formula & theory & remark & 0 K thermochemical limit for the reaction [eV] \\
\hline
the gas-phase dissociative electron attachment e⁻ + SiF2ClI → SiF2Cl⁻ + I & ωB97M-V//ωB97X-D3(BJ) & not checked against measurements & 0.52 \\